DFT results

Calculations on BaSrNi2O6 (space group Fm-3m) with RPA@r²SCAN (remark: doubtful: the cell and its end members may not have kept one structure) yield an energy of mixing from SrNiO3 and BaNiO3 in the Pm-3m structure of -14.09 meV/atom.